1. monoclinic HfO2, Mg-for-Hf substitution, net spin moment: 2 μB for charge +2, 1 μB for charge +1: DD-r²SCAN (remark: the same atoms are lower as another defect; the host itself traps this carrier about as well) (+2/+1) thermodynamic transition level above the valence band edge 0.63 eV, (+2/+1) thermodynamic transition level below the conduction band edge 5.95 eV
2. surface reaction SiClI3* → SiI3* + Cl* on the Si-terminated MnP-type RhSi(011) surface (axes b < a < c): harmonic transition-state theory on r²SCAN+rVV10//rev-vdW-DF2 (remark: the same calculation in rev-vdW-DF2 missed its lab check on barriers; the path may rise further; only an estimate, as no saddle converged; a reactant or product has no intact minimum) lg(k_fwd/s⁻¹) at 200 °C 10.8, lg(k_fwd/s⁻¹) at 300 °C 11.1, lg(k_fwd/s⁻¹) at 400 °C 11.3, log10 of the reaction probability per gas-surface collision at 300 °C 0.0
3. loss of a C atom from CH3C(C)(CH2)NH2* to the Co(0001) surface, leaving CH3C(CH2)NH2* + C*: harmonic transition-state theory on optB88-vdW//rev-vdW-DF2 (remark: the same calculation in rev-vdW-DF2 missed its lab check on barriers) lg(k_fwd/s⁻¹) at 200 °C 6.5, lg(k_fwd/s⁻¹) at 300 °C 7.6, lg(k_fwd/s⁻¹) at 400 °C 8.4, log10 kb (s⁻¹ per site, unit coverages) at 300 °C 7.4
4. gaseous PH2(NCO), name: (isocyanato)phosphine: B2GP-PLYP-D3(BJ)//ωB97X-D3(BJ) (remark: not checked against measurements) IE_v 9.86 eV, adiabatic ionisation energy 9.22 eV, adiabatic EA with the anion optimized to a complex of weakly interacting fragments 0.26 eV, anion VDE (anion is a weakly bound complex of fragments) 2.72 eV